Computed values

L10 NbIr was studied in r²SCAN, where its density of states within about 0.2 eV of the Fermi energy equals 0.755 states/eV per atom, its mean Fermi speed equals 6.568 10⁵ m/s, its orientationally averaged unscreened plasma frequency equals 7.874 eV, its Drude plasma frequency for light polarized in the basal plane equals 7.913 eV, its ħω_p,c equals 7.794 eV and its product of resistivity and electron mean free path, averaged over directions equals 5.964 10⁻¹⁶ Ω m².
Within r²SCAN, TiMoC [I4_1md] is found to have a density of states within about 0.2 eV of the Fermi energy of 0.621 states/eV per atom, an isotropic shear modulus μ (Hill approximation) of 73.81 GPa, a Young's modulus (Voigt–Reuss–Hill average) of 197.5 GPa, a C11 of 434.3 GPa, a C12 of 141.6 GPa and a C13 of 112.2 GPa.
B2 ScAg [Pm-3m] (at 7.5 GPa) was studied in r²SCAN, where its density of states within about 0.2 eV of the Fermi energy equals 0.677 states/eV per atom, its mean Fermi speed equals 5.383 10⁵ m/s, its orientationally averaged unscreened plasma frequency equals 5.564 eV and its product of resistivity and electron mean free path, averaged over directions equals 9.537 10⁻¹⁶ Ω m².
Within GGA-PBE, ordered W0.5Mo0.5Ge2 [P4/mmm] is found to have a density of states within about 0.2 eV of the Fermi energy of 0.290 states/eV per atom.
hexagonal WC (biaxial ε_∥ = +2.25%, (10-10) plane) was studied in GGA-PBEsol, where its density of states within about 0.2 eV of the Fermi energy equals 0.135 states/eV per atom, its orientationally averaged unscreened plasma frequency equals 3.099 eV, its product of resistivity and electron mean free path, averaged over directions equals 29.24 10⁻¹⁶ Ω m², its energy difference ΔE with respect to the unstrained lattice equals 28.20 meV/atom and its half-trace of the in-plane stress tensor (compression negative) equals 19.10 GPa.
TaC [P-6m2] (on the lattice of TaN) was studied in GGA-PBE, where its density of states within about 0.2 eV of the Fermi energy equals 0.741 states/eV per atom and its mean Fermi speed equals 4.033 10⁵ m/s.
Within GGA-PBE, B2 AuLu is found to have a density of states within about 0.2 eV of the Fermi energy of 0.490 states/eV per atom, a mean Fermi speed of 7.188 10⁵ m/s, an orientationally averaged unscreened plasma frequency of 5.773 eV and a product of resistivity and electron mean free path, averaged over directions of 11.68 10⁻¹⁶ Ω m².
B2 ZrRu [Pm-3m] (+3% biaxial strain in the (001) plane) was studied in r²SCAN, where its density of states within about 0.2 eV of the Fermi energy equals 0.278 states/eV per atom, its orientationally averaged unscreened plasma frequency equals 4.439 eV, its Drude plasma frequency for light polarized in the basal plane equals 4.352 eV, its ħω_p,c equals 4.607 eV, its product of resistivity and electron mean free path, averaged over directions equals 19.25 10⁻¹⁶ Ω m² and its basal-plane resistivity scaling figure of merit (ρ_0λ) equals 19.85 10⁻¹⁶ Ω m².
B2 HfRu [Pm-3m] was studied in optB88-vdW, where its density of states within about 0.2 eV of the Fermi energy equals 0.230 states/eV per atom and its mean Fermi speed equals 6.030 10⁵ m/s.
IrCuIn2 [P4/mmm] was studied in r²SCAN, where its density of states within about 0.2 eV of the Fermi energy equals 0.508 states/eV per atom, its mean Fermi speed equals 4.601 10⁵ m/s, its orientationally averaged unscreened plasma frequency equals 4.841 eV, its Drude plasma frequency for light polarized in the basal plane equals 4.905 eV, its ħω_p,c equals 4.711 eV and its product of resistivity and electron mean free path, averaged over directions equals 12.87 10⁻¹⁶ Ω m².
Within revTPSS, CdI2-type PdTe2 is found to have a density of states within about 0.2 eV of the Fermi energy of 0.470 states/eV per atom and a mean Fermi speed of 6.520 10⁵ m/s.
Hf2TiN3 [P-3m1] was studied in rev-vdW-DF2, where its density of states within about 0.2 eV of the Fermi energy equals 0.333 states/eV per atom.
Within GGA-PBEsol, AgAl4 [I4/mmm] (constrained to the CuAl4 lattice) is found to have a density of states within about 0.2 eV of the Fermi energy of 0.308 states/eV per atom, an orientationally averaged unscreened plasma frequency of 8.854 eV, a Drude plasma frequency for light polarized in the basal plane of 9.597 eV, a product of resistivity and electron mean free path, averaged over directions of 7.607 10⁻¹⁶ Ω m² and a basal-plane resistivity scaling figure of merit (ρ_0λ) of 6.700 10⁻¹⁶ Ω m².
NbAl [I4_1/amd] was studied in GGA-PBEsol, where its density of states within about 0.2 eV of the Fermi energy equals 0.544 states/eV per atom, its mean Fermi speed equals 4.335 10⁵ m/s, its isotropic shear modulus μ (Hill approximation) equals 61.14 GPa, its Young's modulus (Voigt–Reuss–Hill average) equals 161.8 GPa, its C11 equals 195.9 GPa and its C12 equals 162.9 GPa.
hcp Sc [P63/mmc] was studied in r²SCAN, where its density of states within about 0.2 eV of the Fermi energy equals 1.932 states/eV per atom, its mean Fermi speed equals 2.334 10⁵ m/s, its orientationally averaged unscreened plasma frequency equals 3.774 eV, its Drude plasma frequency for light polarized in the basal plane equals 3.072 eV, its ħω_p,c equals 4.884 eV and its product of resistivity and electron mean free path, averaged over directions equals 9.141 10⁻¹⁶ Ω m².
Within GGA-PBE, NbVB [P3m1] (constrained to the NbVC lattice) is found to have a density of states within about 0.2 eV of the Fermi energy of 0.722 states/eV per atom and a mean Fermi speed of 3.402 10⁵ m/s.
Within GGA-PBEsol, MoP [P-6m2] (-1.5% axial strain in the [1-100] direction) is found to have a density of states within about 0.2 eV of the Fermi energy of 0.375 states/eV per atom, a mean Fermi speed of 6.414 10⁵ m/s, an orientationally averaged unscreened plasma frequency of 5.612 eV, a product of resistivity and electron mean free path, averaged over directions of 10.99 10⁻¹⁶ Ω m², an energy difference ΔE with respect to the unstrained lattice of 2.983 meV/atom and a uniaxial tensile stress (negative in compression) of -4.480 GPa.
Within revTPSS, WC-type HfS [P-6m2] is found to have a density of states within about 0.2 eV of the Fermi energy of 0.066 states/eV per atom.
Within r²SCAN, rocksalt TiN [Fm-3m] (+3.6% axial strain in the [001] direction) is found to have a density of states within about 0.2 eV of the Fermi energy of 0.423 states/eV per atom, a mean Fermi speed of 7.042 10⁵ m/s, an orientationally averaged unscreened plasma frequency of 7.718 eV, a Drude plasma frequency for light polarized in the basal plane of 7.852 eV, a ħω_p,c of 7.443 eV and a product of resistivity and electron mean free path, averaged over directions of 6.044 10⁻¹⁶ Ω m². In the lab, unstrained TiN (Fm-3m) shows a plasma energy of 7 eV.
Within TPSS, Zr2TiN [P6_3/mmc] is found to have a density of states within about 0.2 eV of the Fermi energy of 0.896 states/eV per atom.
Within r²SCAN, Hf2TiNbN4 [I-4m2] is found to have a density of states within about 0.2 eV of the Fermi energy of 0.413 states/eV per atom.
Within GGA-PBEsol, AuIn2 [Fm-3m] (3 GPa) is found to have a density of states within about 0.2 eV of the Fermi energy of 0.331 states/eV per atom, a mean Fermi speed of 11.65 10⁵ m/s, an isotropic shear modulus μ (Hill approximation) of 24.42 GPa, a Young's modulus (Voigt–Reuss–Hill average) of 67.09 GPa, a C11 of 115.1 GPa and a C12 of 75.13 GPa.
Within GGA-PBEsol, α-ThSi2-type LaSi2 is found to have a density of states within about 0.2 eV of the Fermi energy of 0.512 states/eV per atom, an isotropic shear modulus μ (Hill approximation) of 39.16 GPa, a Young's modulus (Voigt–Reuss–Hill average) of 102.0 GPa, a C11 of 121.5 GPa, a C12 of 50.51 GPa and a C13 of 76.46 GPa.
Within optB86b-vdW, alpha-Zr (4 GPa) is found to have a density of states within about 0.2 eV of the Fermi energy of 1.009 states/eV per atom and a mean Fermi speed of 3.437 10⁵ m/s.
Hf2ZrC3 [P-3m1] was studied in DFT-LDA, where its density of states within about 0.2 eV of the Fermi energy equals 0.144 states/eV per atom.
Within r²SCAN, LaAlGe [I4_1md] (remark: doubtful) is found to have a density of states within about 0.2 eV of the Fermi energy of 0.191 states/eV per atom.
Within r²SCAN, H-phase Ti2AlN (biaxial ε_∥ = +2.4%, (0001) plane) is found to have a density of states within about 0.2 eV of the Fermi energy of 0.466 states/eV per atom, an energy difference ΔE with respect to the unstrained lattice of 15.50 meV/atom and a half-trace of the in-plane stress tensor (compression negative) of 7.815 GPa.
GeP3 [R-3m] was studied in GGA-PBEsol, where its density of states within about 0.2 eV of the Fermi energy equals 0.217 states/eV per atom.
NiAg2Al [F-43m] was studied in DFT-LDA, where its density of states within about 0.2 eV of the Fermi energy equals 0.401 states/eV per atom and its mean Fermi speed equals 8.721 10⁵ m/s.
Within RPBE, ordered Hf0.25Zr0.5Ti0.25N [P4/mmm] is found to have a density of states within about 0.2 eV of the Fermi energy of 0.403 states/eV per atom.
Within r²SCAN, B2 CoAl [Pm-3m] is found to have a density of states within about 0.2 eV of the Fermi energy of 0.357 states/eV per atom, an orientationally averaged unscreened plasma frequency of 3.831 eV and a product of resistivity and electron mean free path, averaged over directions of 19.29 10⁻¹⁶ Ω m².
Nb4CN2 [I4/mmm] was studied in r²SCAN, where its density of states within about 0.2 eV of the Fermi energy equals 0.455 states/eV per atom.